Ta substituting for Al at the Σ5 (310)[001] symmetric tilt grain boundary in θ-CuAl2, 1.1 solute atoms per nm² by r2SCAN (remark: not checked against measurements; may include another fault beside the boundary) → segregation energy at the most favourable site relative to the corresponding bulk CuAl2 site, negative if bound -0.40 eV